DFT results

Ca3Ag7Zn2 in R-3m by DFT-PBEsol => volume per atom 20.0 Å³/atom